Calculated properties

Formula & Space group & System & Functional & Result \\
\hline
Rh & Fm-3m & I trapped at a vacancy, I next to 12 Rh & r2SCAN meta-GGA & lowest of the three local vibrational mode energies of I (host atoms fixed) 15 meV; energy quantum of the second-highest of the three localised iodine vibrations with the host held fixed 15 meV; highest I vibrational frequency ħω in the rigid-lattice approximation 15 meV \\
CuAl$_2$ & I4/mcm & V_Al–I complex, I with 4 Cu and 11 Al neighbors & r2SCAN meta-GGA & lowest of the three local vibrational mode energies of I (host atoms fixed) 11 meV; energy quantum of the second-highest of the three localised iodine vibrations with the host held fixed 14 meV; highest I vibrational frequency ħω in the rigid-lattice approximation 15 meV \\
Al$_3$Sc & Pm$\bar{3}$m & I diffusing interstitially, at the highest saddle point of the 3D migration path, I with 6 Al and 2 Sc neighbors and host Al off-site, while at the energy minimum I displaces one Al and sits on its site & r2SCAN meta-GGA & ħω of I (softer of two modes perpendicular to the path, fixed host) 16 meV; higher vibrational energy ħω of I perpendicular to the migration path (host atoms fixed) 19 meV \\